Calculated properties

AlN (space group #186), cleavage fracture on (11-22) planes, wurtzite structure, corrugated cleavage surface, 0.31 Å interlock between the halves, Al and N terminations by DFT (r2SCAN) (remark: this cut was chosen for its relaxed work, and a flat one may break fewer bonds) → number of broken bonds per unit area 19.0 per nm²